Mo1 Nb2 W1, slab model of the (110) surface, t ≈ 9 Å, outermost Mo atoms replaced with Ta / MS0 / density of states N(E) averaged over approximately E$_{F}$ ± 0.2 eV 0.857 states/eV per atom
Nb2 Se1 [No. 12], (100) surface plane, thickness t = 13.9 Å / vdW-DF-cx / density of states N(E) averaged over approximately E$_{F}$ ± 0.2 eV 0.522 states/eV per atom
Pd3 Pt4 [No. 71], (010) surface plane, thickness t = 3.9 Å / HISS / density of states N(E) averaged over approximately E$_{F}$ ± 0.2 eV 0.736 states/eV per atom
Ba1 Ni3 P2 [No. 12], (100) surface plane, thickness t = 6.6 Å / r²SCAN+rVV10 / density of states N(E) averaged over approximately E$_{F}$ ± 0.2 eV 0.599 states/eV per atom